{"formula": "Ba₂SnBiSb", "sg": "Pmmn, #59", "xc": "HSE06", "calculated Eg (with SOC) [eV]": 0.00}
{"formula": "SmBCO (Sm-123)", "xc": "r²SCAN", "remark": "4f moments left out", "volume scaling exponent of the magnetic moment": 0.76, "bulk modulus B [GPa]": 123}
{"formula": "La₃RuTe₂", "sg": "I4/mmm, #139", "xc": "r²SCAN+rVV10", "calculated band gap Eg [eV]": 0.00}
{"formula": "SrNb₃S₆", "sg": "P6₃/mcm, #193", "xc": "r²SCAN", "density of states at the Fermi level [per eV per atom]": 0.39}